Calculated properties

[HSE06+D3] SnPt₂SSe₅ (P3m1, trigonal): lattice constant a = 3.708 angstrom, lattice parameter c = 16.84 angstrom, ρ = 7.753 g/cm3, mean nearest-neighbour distance = 2.537 angstrom, minimum first-shell coordination distance d_min of Se = 2.482 angstrom, largest Se–ligand distance in the first coordination shell = 2.675 angstrom
[PET-MAD-S 1.6+D3(BJ) (machine-learned potential)] KBaAs (F4̄3m, cubic) (remark: without LO-TO splitting): highest-frequency Γ mode without LO–TO splitting = 138 1/cm
[MGGAC] Mn₂Ga₃ (P4/m, tetragonal), no spin: near-Fermi-level density of states (DOS, window half-width ≈ 0.4 eV) = 1.011 states/eV per atom
[hybrid DFT (HSE06)] barium ruthenate (P2₁/m, monoclinic), on the lattice of SrRuO3: bulk modulus B = 203 GPa
[DFT-PBEsol] Zn₃CrO₆ (R3, rhombohedral): average volume per atom = 11 Å3/atom
[PET-OMAD-S+D3(BJ) (machine-learned potential)] Cu₂AlBSe₄ (I4̄, tetragonal): formation enthalpy = -0.3 eV/atom
[PBEsol+DMFT] Zr₂FeGaC (P4/mmm, tetragonal) (remark: not the ground state): largest long-lived d-shell local moment in the paramagnetic state = 1.335 μB, highest instantaneous on-site magnetic moment of the d electrons = 2.105 μB, QP mass enhancement = 2.390
[hybrid DFT (HSE06)] cadmium oxide (R3m, rhombohedral) (remark: doubtful: the result may have an error that comes from the set-up or the analysis): threshold energy for strong absorption (10 per micrometer) = 1.615 eV, R at 589 nm = 16.05 %, index of refraction n for 589 nm light = 2.101, k (589 nm) = 0.627; vs measured: CdO (NaCl type, Fm-3m): refractive index 2.49 (average over various wavelengths)